First-principles data

[r2SCAN] amorphous Ga-Zn oxide (Ga:Zn = 1:1), Zn atom (neighbours O at 1.94, 1.95 and 2.03 Å; H at 1.61 Å; nearest metal Ga at 3.05 Å; 1.61 Å from the defect) at an O vacancy holding one H (charge +1; as H on metal; the missing O was bonded to 2 Ga and 1 Zn; nearest metals Zn at 1.9 Å, Ga at 2.1 Å, Ga at 2.2 Å, Ga at 3.2 Å and Zn at 3.2 Å) (remark: not checked against measurements; a learned potential made the glass; without the cell's charged background, about 0.2 eV higher per unit of positive charge; with the core hole its sign may differ): initial-state Zn 1s binding-energy shift (relative to its element's mean in the defect-free film) = 0.40 eV, initial-state Zn 1s binding-energy shift (relative to the same atom without the defect) = 0.31 eV